First-principles data

At the LC-ωPBE-D3(BJ)/SMD//B3LYP-D4 level, W–O bond scission in WO2(OH)-OWO2OH, a molecular model of WO3, via acidic hydrolysis with H3O⁺ in water (6 additional explicit water molecules, 1 M etchant, hydrolysis) (remark: this method missed its lab check; the change with temperature is unreliable; the metal has fewer neighbors than in many solids, so may react far more easily than its film; the metal may hold too few waters; ωB97M-V's barriers on metals are below measured ones; forms with a further bridge, which can be much lower, were left out) shows a common logarithm of the transition-state theory (TST) rate per bond per second in 1 molar etchant at 80 °C of 5.1 and a common logarithm of the transition-state theory (TST) rate per bond per second in 1 molar etchant at 160 °C of 6.5.
According to r2SCAN-D4/SMD//B3LYP-D4, the B(OH)F-OSi(OH)3 + H2F3⁻ reaction in water (B–O cleavage, borosilicate glass cluster model) (microsolvated by 3 extra waters, 1 mol/L etchant, associative route) (remark: this method missed its lab check; the change with temperature is unreliable; rough, as its top isn't a saddle) has a common logarithm of the transition-state theory (TST) rate per bond per second in 1 molar etchant at 80 °C of 7.0.
At the LC-ωPBE-D3(BJ)/SMD//B3LYP-D4 level, the aqueous cleavage of the Si-H bond of SiH3-H by water (helped by NH3) (3 further explicit waters, etchant at 1 mol/L, associative path) (remark: this method missed its lab check; the change with temperature is unreliable; rough, as its top isn't a saddle) shows a common logarithm of the transition-state theory (TST) rate per bond per second in 1 molar etchant at 80 °C of -2.3.
According to ωB97M-V/C-PCM//B3LYP-D4, the aqueous-phase reaction of OH⁻ and N(CH3)4⁺ with the silicon cluster model Si(SiH3)F2-SiH3 that breaks the Si–Si bond (microsolvated by 3 additional H2O, c(preassociated etchant) = 1 mol/L, associative path) (remark: this method missed its lab check; the change with temperature is unreliable) has a log10(k_Eyring/s⁻¹) per bond at 80 °C with 1 mol/L pre-associated etchant of 7.6.
According to PBE0-D3(BJ)/SMD//B3LYP-D4, rupture of the Si-O bond in Si(OH)3-OC(O)CH3, a deposited SiO2 cluster model, by HF2⁻ (aq) (microsolvated by 3 extra waters, 1 mol/L etchant, associative route) (remark: this method missed its lab check; the change with temperature is unreliable) has a common logarithm of the transition-state theory (TST) rate per bond per second in 1 molar etchant at 80 °C of 6.5.
According to r2SCAN-D4/SMD//B3LYP-D4, splitting of Si(CH3)(OH)2–OSiH3 (a cluster mimicking low-k organosilica) at the Si–O bond by H3PO4 under aqueous conditions (microsolvated by 2 extra waters, 1 mol/L etchant, associative route) (remark: this method missed its lab check; the change with temperature is unreliable) has a common logarithm of the transition-state theory (TST) rate per bond per second in 1 molar etchant at 80 °C of 0.7 and a common logarithm of the transition-state theory (TST) rate per bond per second in 1 molar etchant at 160 °C of 1.3.
According to ωB97M-V/C-PCM//B3LYP-D4, the aqueous cleavage of the Si-Ge bond of SiH-Ge at a corner of a ten-atom cage cut from silicon and capped with H, as on a (111) face, with Si elsewhere (a cluster model of SiGe) by HF (microsolvated by 3 extra waters, 1 mol/L etchant, associative route) (remark: this method missed its lab check; the change with temperature is unreliable; rough, as its top isn't a saddle; ωB97M-V's barriers for Ge and SiGe are far above those from measured etch rates) has a common logarithm of the transition-state theory (TST) rate per bond per second in 1 molar etchant at 80 °C of -8.0.
At the LC-ωPBE-D3(BJ)/SMD//B3LYP-D4 level, the breaking of the Ge-Si bond in a cluster model of SiGe, Ge(SiH3)(OH)2-SiH3, on reaction with OH⁻ in the aqueous phase (microsolvated by 6 extra waters, 1 mol/L etchant, associative route) (remark: this method missed its lab check; the change with temperature is unreliable; ωB97M-V's barriers for Ge and SiGe are far above those from measured etch rates) shows a common logarithm of the transition-state theory (TST) rate per bond per second in 1 molar etchant at 80 °C of -1.3.
According to LC-ωPBE-D3(BJ)/SMD//B3LYP-D4, Cl⁻-induced W–O bond scission in the WO3 model cluster WO2(OH)-OWO2OH in water (with 3 extra explicit water molecules and 1 M etchant, route where the new group first attaches to the metal) (remark: this method missed its lab check; the change with temperature is unreliable; rough, as its top isn't a saddle; the metal has fewer neighbors than in many solids, so may react far more easily than its film; the metal may hold too few waters; ωB97M-V's barriers on metals are below measured ones; forms with a further bridge, which can be much lower, were left out) has a common logarithm of the transition-state theory (TST) rate per bond per second in 1 molar etchant at 80 °C of 6.3.
According to LC-ωPBE-D3(BJ)/SMD//B3LYP-D4, the reaction in which H2O2 in water oxidizes the germanium–silicon bond of the SiGe model cluster GeH2(SiH3)-SiH3 (microsolvated by 6 additional H2O, c(etchant) = 1 mol/L, oxidation in multiple steps) (remark: this method missed its lab check; the change with temperature is unreliable; a lower path may exist; ωB97M-V's barriers for Ge and SiGe are far above those from measured etch rates) has a common logarithm of the transition-state theory (TST) rate per bond per second in 1 molar etchant at 80 °C of -10.8.
At the PBE0-D3(BJ)/SMD//B3LYP-D4 level, the aqueous cleavage of the Si-O bond of Si-OH at a bridgehead of the cage Si(OSiH2O)3SiH (a cluster model of SiO2) by OH⁻ (microsolvated by 3 extra waters, 1 mol/L etchant, associative route) (remark: this method missed its lab check; the change with temperature is unreliable) shows a common logarithm of the transition-state theory (TST) rate per bond per second in 1 molar etchant at 80 °C of 2.1.
According to PBE0-D3(BJ)/SMD//B3LYP-D4, Si(SiH3)3-H + HF (Si-H cleavage in water, Si cluster model) (no additional explicit waters, 1 M etchant, direct pathway without adduct formation) (remark: this method missed its lab check; the change with temperature is unreliable) has a common logarithm of the transition-state theory (TST) rate per bond per second in 1 molar etchant at 80 °C of -13.8.
At the ωB97M-V/C-PCM//B3LYP-D4 level, Si–O bond scission in aqueous Si(OSiH3)2F-OSiH3, a molecular model of SiO2, by H2O with the aid of H3PO4 (microsolvated by 3 extra waters, 1 mol/L etchant, associative route) (remark: this method missed its lab check) shows a common logarithm of the transition-state theory (TST) rate per bond per second in 1 molar etchant at 25 °C of 0.4.
According to LC-ωPBE-D3(BJ)/SMD//B3LYP-D4, the reaction in which H2O2 in water oxidizes the silicon–germanium bond of the SiGe model cluster Si(GeH3)(OH)F-GeH3 (microsolvated by 3 additional H2O, c(etchant) = 1 mol/L, oxidation in multiple steps) (remark: this method missed its lab check; the change with temperature is unreliable; ωB97M-V's barriers for Ge and SiGe are far above those from measured etch rates) has a common logarithm of the transition-state theory (TST) rate per bond per second in 1 molar etchant at 80 °C of -4.2.
At the r2SCAN-D4/SMD//B3LYP-D4 level, bond-breaking attack by aqueous HF, with H3O⁺ present, on the Zr–O bond of the Zr-silicate model cluster ZrF3–OSi(OH)3 (with 3 extra waters treated explicitly, 1 mol L⁻¹ preassembled etchant, metal first coordinates the incoming group) (remark: this method missed its lab check; the change with temperature is unreliable; the metal has fewer neighbors than in many solids, so may react far more easily than its film; the metal may hold too few waters; ωB97M-V's barriers on metals are below measured ones; forms with a further bridge, which can be much lower, were left out) shows a log10(k_Eyring/s⁻¹) per bond at 80 °C with 1 mol/L pre-associated etchant of 7.9.
According to r2SCAN-D4/SMD//B3LYP-D4, V-O bond breaking by HF(aq) in V2O5 modeled as a VO(OH)2-OVO(OH)2 cluster (with 3 extra explicit water molecules and 1 M etchant, route where the new group first attaches to the metal) (remark: this method missed its lab check; the change with temperature is unreliable; the metal has fewer neighbors than in many solids, so may react far more easily than its film; the metal may hold too few waters; ωB97M-V's barriers on metals are below measured ones; forms with a further bridge, which can be much lower, were left out) has a common logarithm of the transition-state theory (TST) rate per bond per second in 1 molar etchant at 80 °C of 4.8.
According to r2SCAN-D4/SMD//B3LYP-D4, the aqueous cleavage of the Si-O bond of SiH(CH3)2-OSiH3 (a cluster model of a silylated oxide or low-k film) by H3PO4 (microsolvated by 3 additional H2O, c(etchant) = 1 mol/L, direct path without an adduct) (remark: this method missed its lab check; the change with temperature is unreliable) has a common logarithm of the transition-state theory (TST) rate per bond per second in 1 molar etchant at 80 °C of -1.5 and a common logarithm of the transition-state theory (TST) rate per bond per second in 1 molar etchant at 160 °C of -0.6.
According to LC-ωPBE-D3(BJ)/SMD//B3LYP-D4, the aqueous cleavage of the Si-O bond of Si(OH)3-OSi(CH3)3 (a cluster model of a silylated oxide or low-k film) by H3PO4 (microsolvated by 3 extra waters, 1 mol/L etchant, associative route) (remark: this method missed its lab check; the change with temperature is unreliable) has a common logarithm of the transition-state theory (TST) rate per bond per second in 1 molar etchant at 80 °C of 0.1 and a common logarithm of the transition-state theory (TST) rate per bond per second in 1 molar etchant at 160 °C of 0.3.
According to LC-ωPBE-D3(BJ)/SMD//B3LYP-D4, the aqueous cleavage of the Ga-O bond of Ga(OH)2(H2O)-OSn(OH)3 (a cluster model of an oxide of In, Ga, Zn or Sn, such as IGZO or ITO) by HF (3 further explicit waters, etchant at 1 mol/L, a path on which the metal first binds the new group) (remark: this method missed its lab check; the change with temperature is unreliable; the metal has fewer neighbors than in many solids, so may react far more easily than its film; the metal may hold too few waters; ωB97M-V's barriers on metals are below measured ones; forms with a further bridge, which can be much lower, were left out) has a common logarithm of the transition-state theory (TST) rate per bond per second in 1 molar etchant at 80 °C of 8.3.
According to r2SCAN-D4/SMD//B3LYP-D4, the SiH-Si + OH⁻ reaction in water (Si–Si cleavage, (111)-like corner of the H-capped Si10 cage) (microsolvated by 3 extra waters, 1 mol/L etchant, associative route) (remark: this method missed its lab check; the change with temperature is unreliable) has a common logarithm of the transition-state theory (TST) rate per bond per second in 1 molar etchant at 80 °C of 3.0.